Simulation summary

formula, symmetry, method, result
Pd3In, #59, PBEsol, average DOS within approximately ±0.2 eV of the Fermi level 0.413 states/eV per atom; G_VRH 47.26 GPa; aggregate Young's modulus Y (VRH) 129.9 GPa; Poisson's ratio from the Hill-averaged bulk and shear moduli 0.375; longitudinal wave speed c_L in a polycrystal 4.526 km/s; polycrystalline transverse sound velocity 2.026 km/s
AgHg2GaS4, #121, LDA, K_0 71 GPa